First-principles data

At the rev-vdW-DF2 level, the band of the antisymmetric Ti-O stretch of O bonded to three Ti (22 modes per cell) on TiN(111), with a full layer of O in the places of the next N (0.9 nm² cell) (remark: not checked against measurements; an idealized termination; less sure, as it couples to atoms that were held) shows a per-cell infrared absorption intensity for light polarized normal to the surface of 0.0 km/mol.
According to r²SCAN on r²SCAN+rVV10 geometries, a C atom (in CH3O; bonded to 3 H and O) of reacted MeOH (split into CH3O (on Mo) and H (on Mo)) on clean Mo(110) (coverage 0.89 per nm²) (remark: other products may be lower) has a Bader atomic charge q(C) in the electronic ground state of 0.40 e, a Bader atomic charge q(C) in the core-hole final state, hole charge counted of -0.64 e and a gain in QTAIM electron population of the adsorbate due to the core hole (exaggerates the charge transfer) of 0.45.
At the HSE06 (relaxed in HSE06) level, N on O's site in amorphous In-Ga-Zn oxide (In:Ga:Zn = 3:2:1) (at an O site originally bonded to Ga at 1.89 Å, Zn at 1.94 Å, In at 2.18 Å, In at 2.49 Å) (remark: a learned potential made the glass; not checked against measurements, and a related check on crystals missed; one site in one model) shows a reaction energy E_r for occupying the vacant O site from ½N₂ (charge state going from 0 to -1, electron chemical potential at the CBM, negative if downhill) of -0.08 eV and a reaction energy E_r for occupying the vacant O site from ½N₂ (charge state going from +2 to -1, electron chemical potential at the CBM, negative if downhill) of -0.22 eV.
At the r2SCAN level, an In atom (neighbours O at 2.13, 2.17, 2.18, 2.19 and 2.24 Å; nearest metal Zn at 3.06 Å; 4.44 Å from the defect) at an O vacancy (charge +1; the missing O was bonded to 1 In and 3 Zn; nearest metals In at 1.9 Å, Zn at 2.0 Å, Zn at 2.1 Å, Zn at 2.3 Å and Zn at 3.4 Å) in non-crystalline In-Zn oxide of metal composition In:Zn = 1:3 (remark: a learned potential made the glass; it may ionize in a larger cell; this form is never the stable one in HSE06) shows a s contribution to the local spin moment in the PAW sphere of 0.003 electrons, a p component of the local spin magnetization in the PAW sphere of 0.001 electrons and a local d spin magnetization in the PAW sphere of 0.000 electrons.
At the HSE06 level, the Taᵢ defect in monoclinic hafnia (charge 0, spin 1/2, about C1 symmetry, nucleus: O with 4 Hf at 2.13 to 2.31 Å and 1 Ta at 2.19 Å, 2.19 Å from the atom with the most spin) shows a ¹⁷O isotropic hyperfine coupling constant of -17.8 MHz, a ¹⁷O anisotropic hfi parameter (A∥ − a)/2 of -1.16 MHz, a quadrupolar coupling constant χ of oxygen-17 of 1.96 MHz, an asymmetry parameter of the electric-field-gradient (EFG) tensor of 0.74, a Voronoi spin population of the atom of 0.011 electrons and an atomic s spin population ρ_s (PAW sphere) of 0.002 electrons.
According to r²SCAN+rVV10, rutile-type TiO₂ with 1 substitutional Dy on the Ti sublattice and 1 interstitial H per 8-formula-unit cell (lowest arrangement found, stress-free, space group P1) (remark: not checked against measurements; 4f levels left out) has a normalized projection of the VBM onto O atoms of 0.98, a Ti character of the CBM of 0.95 and an O character of the CBM of 0.05.
At the LAK level, the Ca-Tl compound CaTl₃ in Pm-3m (r2SCAN structure) shows a ρ₀λ product (constant mean free path approximation) of 10.0 ×10⁻¹⁶ Ω m².
At the optB88-vdW//PBE0-D3(BJ) level, the gas-phase reaction CF3CHCHC(CF3)O → CF2CHCHC(CF3)O + F (remark: not checked against measurements) shows a 298 K enthalpy of reaction of 424.2 kJ/mol.
According to r2SCAN, substitutional Al on the Ni sublattice paired with a single Ni vacancy in Ni-Al compound Ni₅Al₃ in Cmmm (with the a axis shorter than b) (remark: not checked against measurements; a lower path may exist) has an activation volume for migration along the a axis of 4.1 Å³, a Vineyard attempt frequency along a of 20 THz and an imaginary mode frequency at the transition state (absolute value), hop along a of 3.9 THz.
According to r²SCAN+rVV10, the reaction O-H* + MoO2Cl2 → O-MoO2Cl* + HCl at a full inhibitor layer of pinacolborane (bound by HBpin + H* → BC6H12O2* + H2; 2.8 per nm²) on amorphous SiO₂ film surface with an areal OH density of 4.1/nm² (1.45 nm² cell) (remark: one patch of a glass that a learned potential made; the reference layer relaxed to a lower form; the slab has a lower form) has a q_B(reacting O, TS) from Bader charge analysis of -1.44 e, a q_B(reacting H, TS) from Bader charge analysis of 0.48 e, a q_B(reacting Mo, TS) from Bader charge analysis of 2.56 e and a q_B(reacting Cl, TS) from Bader charge analysis of -0.41 e.
According to scalar-relativistic MP2, a pair of neutral V and In atoms in vacuum (lowest electronic state found, spin-unrestricted) (remark: less sure, as one determinant describes the pair poorly; unlike r2SCAN's) has a difference between the numbers of majority- and minority-spin electrons at 1.6 Å of 6.
At the scalar-relativistic CCSD(T) level, a pair of neutral Y and Ta atoms in vacuum (lowest electronic state found, spin-unrestricted) (remark: unlike r2SCAN's) shows a difference between the numbers of majority- and minority-spin electrons at 0.9 Å of 0.00, a difference between the numbers of majority- and minority-spin electrons at 1.4 Å of 2, a difference between the numbers of majority- and minority-spin electrons at 1.5 Å of 2, a difference between the numbers of majority- and minority-spin electrons at 1.6 Å of 2 and a difference between the numbers of majority- and minority-spin electrons at 1.8 Å of 2.
At the ωB97X-D3(BJ) level, gaseous InH3(AsH3)⁺ (doublet, in loosely held pieces, cation of: (arsine)trihydridoindium) shows a minimum In-H distance of 1.733 angstrom and an interatomic distance d(In-As) of 2.755 angstrom.
At the r²SCAN-D4//ωB97X-D3(BJ) level, gaseous MgMe(OH) (name: hydroxo(methyl)magnesium) (remark: not checked against measurements) shows a vertical ionization energy of 9.27 eV, an adiabatic IE of 8.77 eV, an adiabatic electron affinity (EA_a) of 0.29 eV and a vertical detachment energy of the anion of 0.69 eV.
At the DD-PBE0 level, N on O's site in amorphous In-Zn oxide (In:Zn = 1:2) (at an O site originally bonded to Zn at 1.96 Å, Zn at 2.03 Å, In at 2.06 Å, In at 2.46 Å, Fermi level at the conduction band minimum, against ½N2 and ½O2) (remark: a learned potential made the glass; not checked against measurements, and a related check on crystals missed; a single hole may be bound too weakly; one site in one model) shows a formation energy in charge state 0 of 4.57 eV.
According to ωB97M-V/SMD//B3LYP-D4, Si–N bond cleavage in the silicon nitride cluster model Si(NH₂)₃-NH₂ by F⁻ with NH₄⁺ in aqueous solution (3 further explicit waters, etchant at 1 mol/L, its parts already together, associative path) (remark: this method missed its lab check; the change with temperature is unreliable; ωB97M-V's Si-N barriers are far below those from measured etch rates) has a Gibbs free energy barrier at 80 °C (largest rise from the reactants or any preceding minimum) of 47.5 kJ/mol and a log10 k (Eyring, per bond, k in s⁻¹, 80 °C, 1 M preassociated etchant) of 5.8.
According to r2SCAN, InGaZnO4 (R3m) with Zr on 6.25% of the In sites (7.7×10²⁰ cm⁻³) (crystal with Ga and Zn in separate layers, periodic array of neutral dopants, at the undoped r2SCAN lattice, site symmetry 3m) (remark: not checked against measurements) has an interatomic distance from Zr averaged over its first nearest neighbors (1NN) of 2.143 angstrom, a shortest distance from Zr to an atom in its first coordination shell of 2.109 angstrom, a maximum Zr–ligand bond length of 2.176 angstrom, an off-site displacement of the zirconium atom of 0.24 angstrom and an avg. NN bond length of the replaced host atom (undoped) of 2.188 angstrom.
According to r²SCAN+rVV10, the etch step (*Si)2SiCl2 + Cl2(g) → (*Si)SiCl3 + *SiCl (Cl2 breaking the Si-Si back bond; once the site has reacted with 1 HCl) on Si(111), with one H on each top Si atom (1.15 nm² cell) (remark: not checked against measurements; a ligand bridges two atoms, which the equation doesn't show; other bonds change too) has a reaction energy from the separated reactants to the product of -0.80 eV.
At the HSE06 ΔSCF level, a Ga atom (bonded to 4 N at 1.94 to 1.96 Å; 3.4 Å from the defect's centre; 1.6 Å into the Al0.25Ga0.75N from the interface at the Ga face (0001) of GaN) at interstitial H (charge +1; 2.7 Å into the Al0.25Ga0.75N from the interface at the Ga face (0001) of GaN) in a stack of fully strained Al₀.₂₅Ga₀.₇₅N on (0001) GaN (remark: atoms' shifts narrowly missed their lab check; one small model of the interface; the alloy is an ordered stand-in) shows a Ga 2p core-level shift relative to the same atom in the defect-free structure of 0.32 eV.
According to LAK + Landauer transport, the fcc Ir(111)–C40 NbSi₂(0001) contact (listed from the bottom up, matched at 3:1 surface cells, strained by up to 0.9%, close-packed rows parallel) (remark: the same calculation in r2SCAN missed its lab check on sharp joins of pure metals; an idealized interface) has an areal resistance of 2.40 fΩ m², an average electron reflection coefficient, incident from the bottom Ir of 86.9 %, a mean electron reflection probability for incidence from the upper NbSi₂ of 29.1 % and a G/A (Landauer) of 0.2411 ×10¹⁵ S/m².
According to r²SCAN-D4//PBE0-D3(BJ), the gas-phase reaction CoI2 + SiH4 → CoHI + SiH3I (remark: not checked against measurements; spin-orbit coupling is treated only roughly) has a molar enthalpy of reaction, Δ_rH_m, at 298 K of 117.8 kJ/mol.
According to LAK on r²SCAN geometries, a Ga atom (bonded to 4 O at 1.82 to 1.85 Å) in amorphous InGaZnO4 of low density (5.24 g/cm³) (defect-free, quenched sample 5) (remark: such values missed their lab check; a learned potential made the glass) has a C_Q(⁷¹Ga) of -13.6 MHz.
According to ωB97M-V//PBE0-D3(BJ), the gas-phase reaction GaF3(CO) → GaF3 + CO (remark: this method missed its lab check) has a bond dissociation enthalpy at 298 K of 45.8 kJ/mol, a free energy change ΔG for the reaction at 298 K, 1 bar of 8 kJ/mol, a free energy change ΔG for the reaction at 500 K, 1 bar of -19 kJ/mol and a free energy change ΔG for the reaction at 700 K, 1 bar of -46 kJ/mol.
At the HSE06 level, a-In-Ga-Zn-O (In:Ga:Zn = 1:2:1) containing an H_i defect (mean over sites) (remark: a learned potential made the glass; not checked against measurements; in r2SCAN it would probably ionise first at some sites) shows a minimum one-step diffusion barrier for H hopping between metal neighbors in the -1 charge state of 0.87 eV.